Computed values

## Mo₂ReS₅Se, two-dimensional structure
MACE-MPA-0 (machine-learned potential) results
E_f: -0.68 eV per atom

## LiAgTe(110) (space group F4̄3m, #216), 6.9 Å film
DFT (PBEsol) results
calculated minimum direct energy gap: 1.403 eV